LDA predicts that wurtzite AlN with Yb on 8.33% of the cation sites (stress-free, one quasi-random Al44Yb4N48 cell, single domain) (remark: not checked against measurements) has a piezoelectric coefficient e<sub>33</sub> of 1.87 C/m2, a piezoelectric coefficient e<sub>31</sub> of -0.72 C/m2, a piezoelectric coefficient e<sub>15</sub> of -0.35 C/m2 and an effective piezoelectric stress coefficient e<sub>31</sub>,f of a clamped film of -1.44 C/m2.
PBEsol gives La-doped polar orthorhombic HfO<sub>2</sub> (Pca2₁) with La on 6.25% of cation sites and charge-compensating vacancies on 1.56% of O sites ((111) film at +2% biaxial strain, one quasi-random Hf30La2O63 cell, single domain, axis 1 the long one and 3 along the polarization as counted from fluorite) (remark: not checked against measurements) a piezoelectric coefficient e<sub>33</sub> of -1.57 C/m2, a piezoelectric coefficient e<sub>31</sub> of -2.87 C/m2, a piezoelectric coefficient e<sub>32</sub> of -1.96 C/m2, a piezoelectric coefficient e<sub>15</sub> of -0.51 C/m2 and a piezoelectric coefficient e<sub>24</sub> of 0.62 C/m2.
LDA predicts that wurtzite AlN with Y on 25% of the cation sites, with the dopants confined to every second basal plane (stress-free, Al36Y12N48 cell, single domain) (remark: not checked against measurements) has a piezoelectric coefficient e<sub>33</sub> of 1.61 C/m2, a piezoelectric coefficient e<sub>31</sub> of -0.56 C/m2, a piezoelectric coefficient e<sub>15</sub> of -0.51 C/m2 and an effective piezoelectric stress coefficient e<sub>31</sub>,f of a clamped film of -1.30 C/m2.
r2SCAN+rVV10 predicts that Mg-doped polar orthorhombic HfO<sub>2</sub> (Pca2₁) with Mg on 3.12% of cation sites and charge-compensating vacancies on 1.56% of O sites ((111) film at 0% biaxial strain, one quasi-random Hf31MgO63 cell, single domain, axis 1 the long one and 3 along the polarization as counted from fluorite) (remark: not checked against measurements) has a piezoelectric coefficient e<sub>33</sub> of -1.27 C/m2, a piezoelectric coefficient e<sub>31</sub> of -1.46 C/m2, a piezoelectric coefficient e<sub>32</sub> of -1.39 C/m2, a piezoelectric coefficient e<sub>15</sub> of -0.23 C/m2 and a piezoelectric coefficient e<sub>24</sub> of 0.61 C/m2.
LDA predicts that Mg-substituted wurtzite ZnO (16.7% cation-site substitution) ((0001) film at +1% biaxial strain, one quasi-random Zn40Mg8O48 cell, single domain) (remark: not checked against measurements) has a piezoelectric coefficient e<sub>33</sub> of 1.53 C/m2, a piezoelectric coefficient e<sub>31</sub> of -0.61 C/m2, a piezoelectric coefficient e<sub>15</sub> of -0.47 C/m2 and an effective piezoelectric stress coefficient e<sub>31</sub>,f of a clamped film of -1.49 C/m2.
PBEsol gives Lu-substituted wurtzite GaN (8.33% cation-site substitution) ((0001) film at 0% biaxial strain, one quasi-random Ga44Lu4N48 cell, single domain) (remark: not checked against measurements) a piezoelectric coefficient e<sub>33</sub> of 0.98 C/m2, a piezoelectric coefficient e<sub>31</sub> of -0.47 C/m2, a piezoelectric coefficient e<sub>15</sub> of -0.28 C/m2 and an effective piezoelectric stress coefficient e<sub>31</sub>,f of a clamped film of -0.78 C/m2.
HSE06 gives Sr-substituted wurtzite Zn<sub>0.67</sub>Mg<sub>0.33</sub>O (8.33% cation-site substitution) (stress-free, one quasi-random Zn28Mg16Sr4O48 cell, single domain) (remark: not checked against measurements) a piezoelectric coefficient e<sub>33</sub> of 1.42 C/m2, a piezoelectric coefficient e<sub>31</sub> of -0.53 C/m2, a piezoelectric coefficient e<sub>15</sub> of -0.44 C/m2 and an effective piezoelectric stress coefficient e<sub>31</sub>,f of a clamped film of -1.30 C/m2.
HSE06 gives Ho-doped polar orthorhombic Hf<sub>0.5</sub>Zr<sub>0.5</sub>O<sub>2</sub> (Pca2₁) with Ho on 6.25% of cation sites and charge-compensating vacancies on 1.56% of O sites (stress-free, one quasi-random Hf15Zr15Ho2O63 cell, single domain, axis 1 the long one and 3 along the polarization as counted from fluorite) (remark: not checked against measurements) a piezoelectric coefficient e<sub>33</sub> of -1.20 C/m2, a piezoelectric coefficient e<sub>31</sub> of -1.60 C/m2, a piezoelectric coefficient e<sub>32</sub> of -1.48 C/m2, a piezoelectric coefficient e<sub>15</sub> of -0.26 C/m2 and a piezoelectric coefficient e<sub>24</sub> of 0.57 C/m2.
LDA gives polar orthorhombic (Pca21) ZrO<sub>2</sub> with La on 3.12% of the cation sites and F on 1.56% of the anion sites (stress-free, one quasi-random Zr31LaO63F cell, single domain, axis 1 the long one and 3 along the polarization as counted from fluorite) (remark: not checked against measurements) a piezoelectric coefficient e<sub>33</sub> of -1.82 C/m2, a piezoelectric coefficient e<sub>31</sub> of -1.24 C/m2, a piezoelectric coefficient e<sub>32</sub> of -1.66 C/m2, a piezoelectric coefficient e<sub>15</sub> of -0.19 C/m2 and a piezoelectric coefficient e<sub>24</sub> of 0.79 C/m2.
LDA predicts that wurtzite AlN with Mg on 25% of the cation sites and Ta on 12.5% of the cation sites ((0001) film at +1% biaxial strain, one quasi-random Al30Mg12Ta6N48 cell, single domain) (remark: not checked against measurements) has a piezoelectric coefficient e<sub>33</sub> of 2.71 C/m2, a piezoelectric coefficient e<sub>31</sub> of -0.59 C/m2, a piezoelectric coefficient e<sub>15</sub> of -0.24 C/m2 and an effective piezoelectric stress coefficient e<sub>31</sub>,f of a clamped film of -2.34 C/m2.
LDA gives Lu-substituted wurtzite AlN (33.3% cation-site substitution) ((0001) film at -2% biaxial strain, one quasi-random Al32Lu16N48 cell, single domain) (remark: not checked against measurements) a piezoelectric coefficient e<sub>33</sub> of 1.71 C/m2, a piezoelectric coefficient e<sub>31</sub> of -0.76 C/m2, a piezoelectric coefficient e<sub>15</sub> of -0.49 C/m2 and an effective piezoelectric stress coefficient e<sub>31</sub>,f of a clamped film of -1.66 C/m2.
LDA predicts that wurtzite Ga0.75Sc0.25N with Gd on 12.5% of the cation sites (stress-free, one quasi-random Ga30Sc12Gd6N48 cell, single domain) (remark: not checked against measurements) has a piezoelectric coefficient e<sub>33</sub> of 2.27 C/m2, a piezoelectric coefficient e<sub>31</sub> of -0.66 C/m2, a piezoelectric coefficient e<sub>15</sub> of -0.28 C/m2 and an effective piezoelectric stress coefficient e<sub>31</sub>,f of a clamped film of -2.07 C/m2.
r2SCAN+rVV10 gives wurtzite AlN with As on 8.33% of the anion sites (stress-free, Al48N44As4 cell, single domain) (remark: not checked against measurements) a piezoelectric coefficient e<sub>33</sub> of 1.39 C/m2, a piezoelectric coefficient e<sub>31</sub> of -0.45 C/m2, a piezoelectric coefficient e<sub>15</sub> of -0.28 C/m2 and an effective piezoelectric stress coefficient e<sub>31</sub>,f of a clamped film of -0.81 C/m2.
LDA gives polar orthorhombic (Pca21) ZrO2 with Y on 12.5% of the cation sites and Nb on 12.5% of the cation sites (stress-free, one quasi-random Zr24Y4Nb4O64 cell, single domain, axis 1 the long one and 3 along the polarization as counted from fluorite) (remark: not checked against measurements) a piezoelectric coefficient e<sub>33</sub> of -2.01 C/m2, a piezoelectric coefficient e<sub>31</sub> of -1.50 C/m2, a piezoelectric coefficient e<sub>32</sub> of -1.79 C/m2, a piezoelectric coefficient e<sub>15</sub> of -0.21 C/m2 and a piezoelectric coefficient e<sub>24</sub> of 0.87 C/m2.
r2SCAN+rVV10 gives Sc-doped polar orthorhombic HfO<sub>2</sub> (Pca2₁) with Sc on 6.25% of cation sites and charge-compensating vacancies on 1.56% of O sites ((111) film at 0% biaxial strain, one quasi-random Hf30Sc2O63 cell, single domain, axis 1 the long one and 3 along the polarization as counted from fluorite) (remark: not checked against measurements) a piezoelectric coefficient e<sub>33</sub> of -1.18 C/m2, a piezoelectric coefficient e<sub>31</sub> of -1.35 C/m2, a piezoelectric coefficient e<sub>32</sub> of -1.33 C/m2, a piezoelectric coefficient e<sub>15</sub> of -0.19 C/m2 and a piezoelectric coefficient e<sub>24</sub> of 0.62 C/m2.
PBEsol gives Sc-substituted wurtzite GaN (50% cation-site substitution) ((0001) film at -2% biaxial strain, one quasi-random Ga24Sc24N48 cell, single domain) (remark: not checked against measurements) a piezoelectric coefficient e<sub>33</sub> of 1.75 C/m2, a piezoelectric coefficient e<sub>31</sub> of -0.63 C/m2, a piezoelectric coefficient e<sub>15</sub> of -0.30 C/m2 and an effective piezoelectric stress coefficient e<sub>31</sub>,f of a clamped film of -1.81 C/m2.
LDA gives Mn-doped polar orthorhombic Hf<sub>0.5</sub>Zr<sub>0.5</sub>O<sub>2</sub> (Pca2₁) with Mn on 9.38% of cation sites and charge-compensating vacancies on 4.69% of O sites (stress-free, one quasi-random Zr15Hf14Mn3O61 cell, single domain, axis 1 the long one and 3 along the polarization as counted from fluorite) (remark: not checked against measurements; the gap is narrow, which makes responses unsure) a piezoelectric coefficient e<sub>33</sub> of -1.26 C/m2, a piezoelectric coefficient e<sub>31</sub> of 0.24 C/m2, a piezoelectric coefficient e<sub>32</sub> of -1.19 C/m2, a piezoelectric coefficient e<sub>15</sub> of 0.25 C/m2 and a piezoelectric coefficient e<sub>24</sub> of 0.93 C/m2.
LDA gives Pca21-phase ZrO<sub>2</sub> with Ge on 6.25% of cation sites, the Ge dopants taking adjacent cation planes normal to the polar phase's c axis in succession (stress-free, Zr30Ge2O64 cell, single domain, axis 1 the long one and 3 along the polarization as counted from fluorite) (remark: not checked against measurements) a piezoelectric coefficient e<sub>33</sub> of -1.87 C/m2, a piezoelectric coefficient e<sub>31</sub> of -1.61 C/m2, a piezoelectric coefficient e<sub>32</sub> of -2.15 C/m2, a piezoelectric coefficient e<sub>15</sub> of -0.38 C/m2 and a piezoelectric coefficient e<sub>24</sub> of 1.02 C/m2.
PBEsol gives polar orthorhombic (Pca21) ZrO2 ((001) film at -1% biaxial strain, single domain, axis 1 the long one and 3 along the polarization as counted from fluorite) (remark: not checked against measurements) a piezoelectric coefficient e<sub>33</sub> of -1.24 C/m2, a piezoelectric coefficient e<sub>31</sub> of -1.14 C/m2, a piezoelectric coefficient e<sub>32</sub> of -1.80 C/m2, a piezoelectric coefficient e<sub>15</sub> of -0.15 C/m2 and a piezoelectric coefficient e<sub>24</sub> of 0.84 C/m2.
PBEsol gives In-doped polar orthorhombic ZrO<sub>2</sub> (Pca2₁) with In on 6.25% of cation sites and charge-compensating vacancies on 1.56% of O sites ((111) film at 0% biaxial strain, one quasi-random Zr30In2O63 cell, single domain, axis 1 the long one and 3 along the polarization as counted from fluorite) (remark: not checked against measurements) a piezoelectric coefficient e<sub>33</sub> of -1.34 C/m2, a piezoelectric coefficient e<sub>31</sub> of -1.40 C/m2, a piezoelectric coefficient e<sub>32</sub> of -1.54 C/m2, a piezoelectric coefficient e<sub>15</sub> of -0.17 C/m2 and a piezoelectric coefficient e<sub>24</sub> of 0.73 C/m2.
HSE06 predicts that wurtzite-type GaN with calcium substituted on 33.3% and niobium on 16.7% of the cation sites (stress-free, one quasi-random Ga24Ca16Nb8N48 cell, single domain) (remark: not checked against measurements; functionals disagree widely) has a piezoelectric coefficient e<sub>33</sub> of 0.11 C/m2.
LDA predicts that polar orthorhombic (Pca21) HfO2 ((001) film at -2% biaxial strain, single domain, axis 1 the long one and 3 along the polarization as counted from fluorite) (remark: not checked against measurements) has a piezoelectric coefficient e<sub>33</sub> of -0.92 C/m2, a piezoelectric coefficient e<sub>31</sub> of -0.77 C/m2, a piezoelectric coefficient e<sub>32</sub> of -1.42 C/m2, a piezoelectric coefficient e<sub>15</sub> of 0.01 C/m2 and a piezoelectric coefficient e<sub>24</sub> of 0.85 C/m2.
LDA predicts that Nd-substituted wurtzite AlN (16.7% cation-site substitution) (stress-free, one quasi-random Al40Nd8N48 cell, single domain) (remark: not checked against measurements) has a piezoelectric coefficient e<sub>33</sub> of 1.52 C/m2, a piezoelectric coefficient e<sub>31</sub> of -0.70 C/m2, a piezoelectric coefficient e<sub>15</sub> of -0.52 C/m2 and an effective piezoelectric stress coefficient e<sub>31</sub>,f of a clamped film of -1.28 C/m2.
r2SCAN gives polar orthorhombic (space group No. 29) ZrO<sub>2</sub> with Sc on 6.25% of cation sites, compensating V_O on 1.56% and uncompensated V_O on 3.12% of O sites (stress-free, one quasi-random Zr30Sc2O61 cell, single domain, axis 1 the long one and 3 along the polarization as counted from fluorite) (remark: not checked against measurements) a piezoelectric coefficient e<sub>33</sub> of -1.67 C/m2, a piezoelectric coefficient e<sub>31</sub> of -1.50 C/m2, a piezoelectric coefficient e<sub>32</sub> of -1.64 C/m2, a piezoelectric coefficient e<sub>15</sub> of -0.21 C/m2 and a piezoelectric coefficient e<sub>24</sub> of 0.69 C/m2.
r2SCAN gives w-AlN with 18.8% Ge and 6.25% compensating vacancies on the cation sublattice (stress-free, one quasi-random Al36Ge9N48 cell, single domain) (remark: not checked against measurements) a piezoelectric coefficient e<sub>33</sub> of 1.41 C/m2, a piezoelectric coefficient e<sub>31</sub> of -0.57 C/m2, a piezoelectric coefficient e<sub>15</sub> of -0.29 C/m2 and an effective piezoelectric stress coefficient e<sub>31</sub>,f of a clamped film of -0.96 C/m2.
LDA predicts that ZrO<sub>2</sub>:Ti (Pca2₁, Ti on 6.25% of cation sites) ((001) film at +2% biaxial strain, one quasi-random Zr30Ti2O64 cell, single domain, axis 1 the long one and 3 along the polarization as counted from fluorite) (remark: not checked against measurements) has a piezoelectric coefficient e<sub>33</sub> of -2.52 C/m2, a piezoelectric coefficient e<sub>31</sub> of -3.04 C/m2, a piezoelectric coefficient e<sub>32</sub> of -2.39 C/m2, a piezoelectric coefficient e<sub>15</sub> of -0.58 C/m2 and a piezoelectric coefficient e<sub>24</sub> of 0.61 C/m2.
LDA gives Ba-doped polar orthorhombic ZrO<sub>2</sub> (Pca2₁) with Ba on 6.25% of cation sites and charge-compensating vacancies on 3.12% of O sites ((111) film at +2% biaxial strain, one quasi-random Zr30Ba2O62 cell, single domain, axis 1 the long one and 3 along the polarization as counted from fluorite) (remark: not checked against measurements; the polar phase is strongly distorted) a piezoelectric coefficient e<sub>33</sub> of -1.77 C/m2, a piezoelectric coefficient e<sub>31</sub> of -0.77 C/m2, a piezoelectric coefficient e<sub>32</sub> of -1.73 C/m2, a piezoelectric coefficient e<sub>15</sub> of -0.09 C/m2 and a piezoelectric coefficient e<sub>24</sub> of 0.40 C/m2.
r2SCAN+rVV10 gives Y- and Ta-codoped o-ZrO<sub>2</sub> (Pca2₁), Y at 6.25% and Ta at 6.25% of the cation sublattice (stress-free, one quasi-random Zr28Y2Ta2O64 cell, single domain, axis 1 the long one and 3 along the polarization as counted from fluorite) (remark: not checked against measurements) a piezoelectric coefficient e<sub>33</sub> of -1.70 C/m2, a piezoelectric coefficient e<sub>31</sub> of -1.75 C/m2, a piezoelectric coefficient e<sub>32</sub> of -1.86 C/m2, a piezoelectric coefficient e<sub>15</sub> of -0.25 C/m2 and a piezoelectric coefficient e<sub>24</sub> of 0.76 C/m2.
r2SCAN predicts that Mg-doped polar orthorhombic Hf<sub>0.5</sub>Zr<sub>0.5</sub>O<sub>2</sub> (Pca2₁) with Mg on 6.25% of cation sites and charge-compensating vacancies on 3.12% of O sites ((001) film at +2% biaxial strain, one quasi-random Hf15Zr15Mg2O62 cell, single domain, axis 1 the long one and 3 along the polarization as counted from fluorite) (remark: not checked against measurements) has a piezoelectric coefficient e<sub>33</sub> of -1.39 C/m2, a piezoelectric coefficient e<sub>31</sub> of -2.51 C/m2, a piezoelectric coefficient e<sub>32</sub> of -1.58 C/m2, a piezoelectric coefficient e<sub>15</sub> of -0.36 C/m2 and a piezoelectric coefficient e<sub>24</sub> of 0.50 C/m2.
r2SCAN predicts that Sc- and Nb-codoped o-ZrO<sub>2</sub> (Pca2₁), Sc at 6.25% and Nb at 6.25% of the cation sublattice (stress-free, one quasi-random Zr28Sc2Nb2O64 cell, single domain, axis 1 the long one and 3 along the polarization as counted from fluorite) (remark: not checked against measurements) has a piezoelectric coefficient e<sub>33</sub> of -1.52 C/m2, a piezoelectric coefficient e<sub>31</sub> of -2.27 C/m2, a piezoelectric coefficient e<sub>32</sub> of -1.99 C/m2, a piezoelectric coefficient e<sub>15</sub> of -0.36 C/m2 and a piezoelectric coefficient e<sub>24</sub> of 0.76 C/m2.
r2SCAN+rVV10 predicts that GaN (wurtzite) ((0001) film at 0% biaxial strain, single domain) (remark: not checked against measurements) has a piezoelectric coefficient e<sub>33</sub> of 0.79 C/m2, a piezoelectric coefficient e<sub>31</sub> of -0.44 C/m2, a piezoelectric coefficient e<sub>15</sub> of -0.31 C/m2 and an effective piezoelectric stress coefficient e<sub>31</sub>,f of a clamped film of -0.63 C/m2.
r2SCAN gives wurtzite-type AlN with magnesium substituted on 16.7% and zirconium on 16.7% of the cation sites ((0001) film at -1% biaxial strain, one quasi-random Al32Mg8Zr8N48 cell, single domain) (remark: not checked against measurements) a piezoelectric coefficient e<sub>33</sub> of 2.00 C/m2, a piezoelectric coefficient e<sub>31</sub> of -0.70 C/m2, a piezoelectric coefficient e<sub>15</sub> of -0.37 C/m2 and an effective piezoelectric stress coefficient e<sub>31</sub>,f of a clamped film of -1.63 C/m2.